Computed values

transition-state theory on HSE06-D3(BJ)//r2SCAN+rVV10 predicts that the reaction [CH3O3S]* + Ru(tmm)(CO)3 → [CH3O3S]Ru(tmm)(CO)2* + CO (Ru(tmm)(CO)3 = tricarbonyl(trimethylenemethane)ruthenium) at a full inhibitor layer of methanesulfonic acid (bound by MeSO3H + OH* → CH3SO3* + H2O; 3.4 per nm²), less one molecule per cell, on a-SiO<sub>2</sub> (4.1 OH/nm²) (1.45 nm² cell, gas at 10 Pa) (remark: not checked against measurements; an unconfirmed saddle; one patch of a glass that a learned potential made; the slab has a lower form; with estimated vibrations) has a log10(k/s⁻¹) from the adsorbed state at 250 °C of -7.3.
transition-state theory on ωB97M-V//r2SCAN+rVV10 gives the reaction [C4H10N]* + HfCl4 → Cl* + [C4H10N]HfCl3 at a full inhibitor layer of butylamine (bound by BuNH2 + OH* → C4H10N* + H2O; 4.2 per nm²) on a-HfO<sub>2</sub> (6.7 OH/nm²) (1.19 nm² cell, gas at 10 Pa) (remark: not checked against measurements; one patch of a glass that a learned potential made; with estimated vibrations) a log10(k/s⁻¹) from the adsorbed state at 250 °C of 4.8.